Calculated properties

Ag_2 on TiN(111):NH, with NH in all sites of the next N layer, best structure from the search, no reaction with the substrate
functional: DFT-PBEsol
remark: the same calculation in r2SCAN+rVV10 missed its lab check; an idealized termination
energy per atom to break the cluster up completely into isolated adatoms on the surface: 0.67 eV
single-atom removal energy, referenced to an isolated adatom on the surface: 1.33 eV
formation energy per atom with respect to bulk metal: 1.71 eV
E_bind per atom, free-atom reference (positive = stable): 1.38 eV

2-atom indium cluster on the (111) surface of silicon, each top Si atom capped by one H, best structure from the search, no reaction with the substrate
functional: HSE06+D3(BJ)//r²SCAN+rVV10
remark: the same calculation in r2SCAN+rVV10 missed its lab check; rests on an intact structure that is metastable against reacting with the surface; the program warned about an electronic state
energy per atom to break the cluster up completely into isolated adatoms on the surface: 0.22 eV
single-atom removal energy, referenced to an isolated adatom on the surface: 0.43 eV
E_bind per atom, free-atom reference (positive = stable): 1.18 eV

Pt6 cluster on Cu(100), best structure from the search, no reaction with the substrate
functional: r²SCAN+rVV10
remark: this method missed its lab check; a larger cell may hold a lower, longer shape; rests on an intact structure that is metastable against reacting with the surface
energy per atom to break the cluster up completely into isolated adatoms on the surface: 0.37 eV
single-atom removal energy, referenced to an isolated adatom on the surface: 0.34 eV
formation energy per atom with respect to bulk metal: 0.34 eV
E_bind per atom, free-atom reference (positive = stable): 5.77 eV
reaction energy for dissociation into adsorbed fragments of 4 and 2 atoms: 0.83 eV
reaction energy for dissociation into adsorbed fragments of 3 and 3 atoms: 0.27 eV

2-atom Sb cluster on α-cristobalite SiO2(101) with 4.9 F per 100 Å², best structure from the search, no reaction with the substrate
functional: r²SCAN+rVV10
remark: this method missed its lab check
energy per atom to break the cluster up completely into isolated adatoms on the surface: 1.38 eV
single-atom removal energy, referenced to an isolated adatom on the surface: 2.76 eV
E_bind per atom, free-atom reference (positive = stable): 1.55 eV

3-atom Pt cluster on clean W2N(001) in the tetragonal β-Mo2N structure type, best structure from the search, no reaction with the substrate
functional: DFT-PBEsol
remark: the same calculation in r2SCAN+rVV10 missed its lab check; a much lower form may have been missed; rests on an intact structure that is metastable against reacting with the surface; the surface is metastable, as it has a lower form; the flat form isn't level
energy per atom to break the cluster up completely into isolated adatoms on the surface: -0.28 eV
single-atom removal energy, referenced to an isolated adatom on the surface: 0.47 eV
formation energy per atom with respect to bulk metal: -0.14 eV

a 3-atom Bi cluster on bare α-Al2O3(0001), lowest form found, unreacted with the surface
functional: r²SCAN+rVV10
remark: this method missed its lab check; the flat form isn't level
energy per atom to break the cluster up completely into isolated adatoms on the surface: 1.22 eV
single-atom removal energy, referenced to an isolated adatom on the surface: 1.79 eV
E_bind per atom, free-atom reference (positive = stable): 2.11 eV

Bi_2 cluster on the clean AlN(10-10) surface, best structure from the search, no reaction with the substrate
functional: HSE06+D3(BJ)//r²SCAN+rVV10
remark: the same calculation in r2SCAN+rVV10 missed its lab check
energy per atom to break the cluster up completely into isolated adatoms on the surface: 0.71 eV
single-atom removal energy, referenced to an isolated adatom on the surface: 1.42 eV
E_bind per atom, free-atom reference (positive = stable): 3.02 eV

Ag_3 cluster on the clean TiC(100) surface, best structure from the search, no reaction with the substrate
functional: r²SCAN+rVV10
remark: this method missed its lab check
energy per atom to break the cluster up completely into isolated adatoms on the surface: 0.49 eV
single-atom removal energy, referenced to an isolated adatom on the surface: 0.96 eV
formation energy per atom with respect to bulk metal: 0.86 eV
E_bind per atom, free-atom reference (positive = stable): 2.31 eV

Ir5 cluster on Ta(110), best structure from the search, no reaction with the substrate
functional: RPBE
remark: the same calculation in r2SCAN+rVV10 missed its lab check
energy per atom to break the cluster up completely into isolated adatoms on the surface: -0.17 eV
single-atom removal energy, referenced to an isolated adatom on the surface: -0.16 eV
formation energy per atom with respect to bulk metal: -0.91 eV
E_bind per atom, free-atom reference (positive = stable): 7.44 eV

3-atom Mo cluster on bare NiSi(010), in the setting Pnma, whose b is the shortest axis, lowest energy found, reactions with the surface allowed
functional: RPBE
remark: the same calculation in r2SCAN+rVV10 missed its lab check; may include a change of the surface itself; it reacts with the surface, and a lower structure may well be missing; the thin slab distorts; the surface is metastable, as it has a lower form
energy per atom to break the cluster up completely into isolated adatoms on the surface: 0.44 eV
formation energy per atom with respect to bulk metal: 0.24 eV
E_bind per atom, free-atom reference (positive = stable): 5.41 eV

Rh_6/ML-MoTe2 (ML = monolayer), best structure from the search, no reaction with the substrate
functional: rev-vdW-DF2
remark: the same calculation in r2SCAN+rVV10 missed its lab check; rests on an intact structure that is metastable against reacting with the surface
energy per atom to break the cluster up completely into isolated adatoms on the surface: 0.80 eV
single-atom removal energy, referenced to an isolated adatom on the surface: 1.32 eV
formation energy per atom with respect to bulk metal: 1.94 eV
E_bind per atom, free-atom reference (positive = stable): 4.17 eV
reaction energy for dissociation into adsorbed fragments of 4 and 2 atoms: 0.58 eV
reaction energy for dissociation into adsorbed fragments of 3 and 3 atoms: 2.30 eV

3-atom Co nanocluster on adsorbate-free beta-Mo2N(001), best structure from the search, no reaction with the substrate
functional: DFT-PBEsol
remark: the same calculation in r2SCAN+rVV10 missed its lab check; rests on an intact structure that is metastable against reacting with the surface; its magnetic state differs between methods
energy per atom to break the cluster up completely into isolated adatoms on the surface: 0.21 eV
single-atom removal energy, referenced to an isolated adatom on the surface: 0.58 eV
formation energy per atom with respect to bulk metal: 0.89 eV
E_bind per atom, free-atom reference (positive = stable): 4.93 eV

W_4 on monolayer h-BN, best structure from the search, no reaction with the substrate
functional: DFT-PBEsol
remark: the same calculation in r2SCAN+rVV10 missed its lab check
energy per atom to break the cluster up completely into isolated adatoms on the surface: 4.30 eV
single-atom removal energy, referenced to an isolated adatom on the surface: 5.41 eV
formation energy per atom with respect to bulk metal: 4.52 eV
E_bind per atom, free-atom reference (positive = stable): 4.62 eV
reaction energy for dissociation into adsorbed fragments of 2 and 2 atoms: 6.17 eV

a 2-atom Rh cluster on bare bixbyite In2O3(111), lowest form found, including any reaction with the surface
functional: HSE06+D3(BJ)//r²SCAN+rVV10
remark: the same calculation in r2SCAN+rVV10 missed its lab check; it reacts with the surface, and a lower structure may well be missing
energy per atom to break the cluster up completely into isolated adatoms on the surface: 0.54 eV
E_bind per atom, free-atom reference (positive = stable): 2.96 eV

5-atom Pt cluster on bare W-terminated WC(0001), best structure from the search, no reaction with the substrate
functional: DFT-PBEsol
remark: the same calculation in r2SCAN+rVV10 missed its lab check; a larger cell may hold a lower, longer shape
energy per atom to break the cluster up completely into isolated adatoms on the surface: 0.12 eV
single-atom removal energy, referenced to an isolated adatom on the surface: 0.15 eV
formation energy per atom with respect to bulk metal: -0.68 eV
reaction energy for dissociation into adsorbed fragments of 3 and 2 atoms: 0.27 eV

Sb_2 cluster on the clean GaN(10-10) surface, best structure from the search, no reaction with the substrate
functional: r²SCAN+rVV10
remark: this method missed its lab check
energy per atom to break the cluster up completely into isolated adatoms on the surface: 0.73 eV
single-atom removal energy, referenced to an isolated adatom on the surface: 1.46 eV
E_bind per atom, free-atom reference (positive = stable): 3.09 eV

Ni_5/ML-WSe2 (ML = monolayer), best structure from the search, no reaction with the substrate
functional: rev-vdW-DF2
remark: the same calculation in r2SCAN+rVV10 missed its lab check; rests on an intact structure that is metastable against reacting with the surface
energy per atom to break the cluster up completely into isolated adatoms on the surface: 0.22 eV
single-atom removal energy, referenced to an isolated adatom on the surface: 0.46 eV
formation energy per atom with respect to bulk metal: 1.87 eV
reaction energy for dissociation into adsorbed fragments of 3 and 2 atoms: 0.73 eV

Ti4 cluster on Mo(110), best structure from the search, no reaction with the substrate
functional: r²SCAN+rVV10
remark: this method missed its lab check
energy per atom to break the cluster up completely into isolated adatoms on the surface: 0.27 eV
single-atom removal energy, referenced to an isolated adatom on the surface: 0.52 eV
formation energy per atom with respect to bulk metal: -0.24 eV
E_bind per atom, free-atom reference (positive = stable): 5.11 eV
reaction energy for dissociation into adsorbed fragments of 2 and 2 atoms: 0.81 eV

Ru_5 cluster on the bare CoSi2(111) surface, Si-Co-Si trilayer termination, best structure from the search, no reaction with the substrate
functional: RPBE
remark: the same calculation in r2SCAN+rVV10 missed its lab check; a cluster reacted with the surface in this method; the flat form isn't level
energy per atom to break the cluster up completely into isolated adatoms on the surface: -0.49 eV
single-atom removal energy, referenced to an isolated adatom on the surface: -1.24 eV
formation energy per atom with respect to bulk metal: 0.31 eV
E_bind per atom, free-atom reference (positive = stable): 5.67 eV

a 6-atom Bi cluster on Ru(0001), with a quarter layer of O in hcp hollows (2×2), lowest form found, unreacted with the surface
functional: RPBE
remark: the same calculation in r2SCAN+rVV10 missed its lab check; a larger cell may hold a lower, longer shape
energy per atom to break the cluster up completely into isolated adatoms on the surface: -0.49 eV
single-atom removal energy, referenced to an isolated adatom on the surface: -1.30 eV
E_bind per atom, free-atom reference (positive = stable): 2.52 eV
reaction energy for dissociation into adsorbed fragments of 4 and 2 atoms: -1.68 eV
reaction energy for dissociation into adsorbed fragments of 3 and 3 atoms: -2.31 eV

Ru2 cluster on W(110), best structure from the search, no reaction with the substrate
functional: DFT-PBEsol
remark: the same calculation in r2SCAN+rVV10 missed its lab check
energy per atom to break the cluster up completely into isolated adatoms on the surface: -0.03 eV
single-atom removal energy, referenced to an isolated adatom on the surface: -0.06 eV
formation energy per atom with respect to bulk metal: 0.27 eV
E_bind per atom, free-atom reference (positive = stable): 7.50 eV

Ru4 cluster on Ti(0001), best structure from the search, no reaction with the substrate
functional: r²SCAN+rVV10
remark: this method missed its lab check; the slab's magnetism may be an artefact
energy per atom to break the cluster up completely into isolated adatoms on the surface: 0.18 eV
single-atom removal energy, referenced to an isolated adatom on the surface: 0.28 eV
formation energy per atom with respect to bulk metal: 0.04 eV
E_bind per atom, free-atom reference (positive = stable): 6.63 eV
reaction energy for dissociation into adsorbed fragments of 2 and 2 atoms: 0.28 eV

a 3-atom Pt cluster on bare Ge(100), with buckled dimers (p(2×2)), lowest form found, including any reaction with the surface
functional: r²SCAN+rVV10
remark: this method missed its lab check; an atom lies within the surface; it reacts with the surface, and a lower structure may well be missing
energy per atom to break the cluster up completely into isolated adatoms on the surface: 0.85 eV
formation energy per atom with respect to bulk metal: 0.11 eV
E_bind per atom, free-atom reference (positive = stable): 6.00 eV

a 5-atom Ag cluster on Al(111), lowest form found, unreacted with the surface
functional: RPBE
remark: the same calculation in r2SCAN+rVV10 missed its lab check
energy per atom to break the cluster up completely into isolated adatoms on the surface: 0.19 eV
single-atom removal energy, referenced to an isolated adatom on the surface: 0.30 eV
formation energy per atom with respect to bulk metal: 0.07 eV
E_bind per atom, free-atom reference (positive = stable): 1.95 eV
reaction energy for dissociation into adsorbed fragments of 3 and 2 atoms: 0.32 eV

2-atom Au nanocluster on adsorbate-free beta-Si3N4(0001), best structure from the search, no reaction with the substrate
functional: r²SCAN+rVV10
remark: this method missed its lab check; the surface is metastable, as it has a lower form; the flat form isn't level
energy per atom to break the cluster up completely into isolated adatoms on the surface: 0.50 eV
single-atom removal energy, referenced to an isolated adatom on the surface: 1.01 eV
formation energy per atom with respect to bulk metal: 0.53 eV
E_bind per atom, free-atom reference (positive = stable): 3.29 eV

a 2-atom Al cluster on monolayer 1T-PtSe2, lowest form found, unreacted with the surface
functional: DFT-PBEsol
remark: the same calculation in r2SCAN+rVV10 missed its lab check; rests on an intact structure that is metastable against reacting with the surface
energy per atom to break the cluster up completely into isolated adatoms on the surface: 0.09 eV
single-atom removal energy, referenced to an isolated adatom on the surface: 0.17 eV
formation energy per atom with respect to bulk metal: 1.47 eV
E_bind per atom, free-atom reference (positive = stable): 2.34 eV

Au_4 cluster on the clean GaAs(110) surface, best structure from the search, no reaction with the substrate
functional: rev-vdW-DF2
remark: the same calculation in r2SCAN+rVV10 missed its lab check; the flat form isn't level
energy per atom to break the cluster up completely into isolated adatoms on the surface: 0.50 eV
single-atom removal energy, referenced to an isolated adatom on the surface: 0.44 eV
formation energy per atom with respect to bulk metal: 0.63 eV
E_bind per atom, free-atom reference (positive = stable): 2.74 eV
reaction energy for dissociation into adsorbed fragments of 2 and 2 atoms: 0.20 eV

Sn_3/ML-MoS2 (ML = monolayer), best structure from the search, no reaction with the substrate
functional: r²SCAN+rVV10
remark: this method missed its lab check
energy per atom to break the cluster up completely into isolated adatoms on the surface: 1.12 eV
single-atom removal energy, referenced to an isolated adatom on the surface: 1.82 eV
E_bind per atom, free-atom reference (positive = stable): 2.31 eV

2-atom Ir cluster on bare Si0.5Ge0.5(100), with buckled dimers (p(2×2)), lowest energy found, reactions with the surface allowed
functional: rev-vdW-DF2
remark: the same calculation in r2SCAN+rVV10 missed its lab check; an atom lies within the surface; may include a change of the surface itself; it reacts with the surface, and a lower structure may well be missing
energy per atom to break the cluster up completely into isolated adatoms on the surface: 0.59 eV

Ir4 cluster on Ag(111), best structure from the search, no reaction with the substrate
functional: RPBE
remark: the same calculation in r2SCAN+rVV10 missed its lab check
energy per atom to break the cluster up completely into isolated adatoms on the surface: 1.77 eV
single-atom removal energy, referenced to an isolated adatom on the surface: 2.88 eV
formation energy per atom with respect to bulk metal: 2.16 eV
E_bind per atom, free-atom reference (positive = stable): 4.36 eV
reaction energy for dissociation into adsorbed fragments of 2 and 2 atoms: 3.01 eV

6-atom tungsten nucleus on the clean α-MoO3(010) surface, best structure from the search, no reaction with the substrate
functional: r²SCAN+rVV10
remark: this method missed its lab check; an atom lies within the surface; includes the cost of raising sunken adatoms to the surface; rests on an intact structure that is metastable against reacting with the surface
energy per atom to break the cluster up completely into isolated adatoms on the surface: -0.59 eV

Al_3 cluster on the clean ZrN(100) surface, best structure from the search, no reaction with the substrate
functional: r²SCAN+rVV10
remark: this method missed its lab check
energy per atom to break the cluster up completely into isolated adatoms on the surface: 0.18 eV
single-atom removal energy, referenced to an isolated adatom on the surface: 0.13 eV
formation energy per atom with respect to bulk metal: 0.00 eV
E_bind per atom, free-atom reference (positive = stable): 3.74 eV